Computed values

## PbTiO3 in its perovskite form, (001) film at +2% biaxial strain, space group Amm2
DD-PBE0 on r²SCAN+rVV10 geometries results
remark: not checked against measurements
calculated band gap: 3.2 eV

## Cl substituting for Al at the Σ5 (210)[001] symmetric tilt grain boundary in L12 Al3Sc, 0.89 solute atoms per nm²
RPBE results
remark: not checked against measurements
segregation energy from the same sort of site in bulk Al3Sc (negative if bound) (most stable site): -1.27 eV

## clean (2 × 1) Si(001) surface, band of the symmetric Si-H stretch of SiH2 bonded to Si (one mode per cell) at the reacting site after the step Si2H6(g) → Si2H5* + H* (at the two atoms of one dimer (bare Si and bare Si)), supercell cross-section 2.4 nm²
rev-vdW-DF2 results
remark: not checked against measurements; the product may have lower forms
infrared intensity (per cell, field normal to the surface): 4.2 km/mol

## 4H-CSi (P6_3mc), carbon self-interstitial (C_i), 4H polytype, charge state -1, S = 1/2, approximately Cs symmetry
HSE06 hybrid DFT results
net spin on all the C atoms: 0.85 electrons
net spin on all the Si atoms: 0.15 electrons

## Pca2₁ ZrO2 with Sc on 3.12% and Ta on 3.12% of the cation sites, cell and ions relaxed to zero stress, single Zr30ScTaO64 SQS cell, single-domain state, 1 along the long axis, 3 along P measured from the fluorite phase
DFT-LDA results
remark: not checked against measurements
piezoelectric constant e33: -1.75 C/m²
piezoelectric constant e31: -1.26 C/m²
piezoelectric constant e32: -1.71 C/m²
piezoelectric constant e15: -0.20 C/m²
piezoelectric constant e24: 0.77 C/m²

## OH-terminated α-cristobalite SiO2(101) with 4.9 single Si-OH groups per nm², band of the Si-O stretch of O bonded to Hf and Si (mixed with the Hf-O stretch of O bonded to Hf and Si; one mode per cell) at the reacting site before the step Hf-O-H* + SiCl4 → Hf-O-SiCl3* + HCl (earlier: HfCl4 binds at O-H and loses Cl as HCl, then H2O replaces the grafted group's Cl with OH, releasing HCl (three times)), supercell cross-section 1.6 nm²
rev-vdW-DF2 results
remark: not checked against measurements
infrared intensity (per cell, field normal to the surface): 360 km/mol

## O⁻ production by DEA to gas-phase IrOF4 with IrF4 as the neutral fragment
PBE0-D3(BJ)//ωB97X-D3(BJ) results
remark: not checked against measurements
thermochemical threshold energy at 0 K: 1.24 eV

## reaction acac* → CH3C(CH)O* + CH3CO* on Ir(211), acac: acetylacetonate
harmonic transition-state theory on rev-vdW-DF2 results
remark: this method missed its lab check on barriers
log10 of the forward rate constant in s⁻¹ (200 °C): 6.5
log10 of the forward rate constant in s⁻¹ (300 °C): 7.7
log10 of the forward rate constant in s⁻¹ (400 °C): 8.5
log10 of the backward rate constant in s⁻¹ (300 °C, per site at unit coverages): 1.4

## the aqueous cleavage of the Si-O bond of Si(CH(CH3)2)(OH)2-OSiH3 (a cluster model of a low-k film or a silane's monolayer) by HF with H3O⁺, 3 further explicit waters, etchant at 1 mol/L, its parts already together, a second alternative to the lowest path found, associative path
ωB97M-V/SMD//B3LYP-D4 results
remark: this method missed its lab check; a structure keeps a stray imaginary mode
Gibbs energy barrier at 25 °C (largest rise from the reactants or any minimum reached first): 71.7 kJ/mol

## gas-phase reaction Zr(iBu)Cl3 → ZrCl3 + iBu
PBE0-D3(BJ) results
Zr-C distance to the leaving ligand in the reactant: 2.160 Å
total Wiberg-Mayer bond order to the leaving ligand: 0.90
relaxed force constant of the bond that breaks: 216 N/m
Bader charge on the leaving ligand in the reactant: -0.40 e
electronic dissociation energy to unrelaxed fragments: 334 kJ/mol

## adsorbed CH3CCH on Rh(111)
detailed balance with unit sticking on optB88-vdW//rev-vdW-DF2 results
remark: the same calculation in rev-vdW-DF2 missed its lab check on binding energies
log10 of the desorption rate constant in s⁻¹ (200 °C): -11.0
log10 of the desorption rate constant in s⁻¹ (300 °C): -6.1
log10 of the desorption rate constant in s⁻¹ (400 °C): -2.7

## H atom elimination from SnHBr3 upon gas-phase electron capture to leave the SnBr3⁻ anion
r²SCAN-D4//ωB97X-D3(BJ) results
remark: not checked against measurements
thermochemical threshold energy at 0 K: -1.25 eV

## single gas-phase pair of neutral Sc and La atoms, different orbitals for different spins, lowest state found
scalar-relativistic Hartree-Fock results
remark: unlike r2SCAN's
net number of unpaired spins (0.45 Å apart): 2
net number of unpaired spins (1.2 Å apart): 6
net number of unpaired spins (1.3 Å apart): 6
net number of unpaired spins (2.2 Å apart): 6

## cubic Cu (Fm-3m), self-supporting film (orientation (110), thickness 0.51 nm), d = 4 ML, current parallel to [001], T = 300 K
PBEsol on rescaled r²SCAN geometries results
remark: not checked against measurements
ballistic conductance per width: 7.53 G₀/nm
ballistic conductance per cross-sectional area: 1.16 ×10¹⁵ S/m²
ratio to the bulk's ballistic conductance per area: 1.04
ratio to the bulk's conductivity (at the same constant relaxation time): 0.906

## aqueous Si-O scission with the HF/H3O⁺ pair as the etchant (SiF3-OSiF3 cluster for SiO2), 3 additional explicit water molecules, 1 M preassociated etchant, associative pathway
ωB97M-V/SMD//B3LYP-D4 results
remark: this method missed its lab check
electronic energy of the third intermediate relative to the separated reactants (adduct): -60.5 kJ/mol
electronic energy of the fourth transition state relative to the separated reactants (Si-O breaks): -46.5 kJ/mol
electronic energy of the product complex relative to the separated reactants: -46.4 kJ/mol

## zinc-blende AlP, fluorine substituting for phosphorus (F_P), charge state +2, off-center F, free-carrier scattering neglected, defect concentration 1×10²⁰ cm⁻³
HSE06 (partly with r²SCAN force constants) + T-matrix and Boltzmann transport results
remark: the same calculation in r2SCAN missed its lab check on dopants that give free carriers
lattice thermal conductivity at 300 K (with only the defect's mass change): 97.6 W/(m K)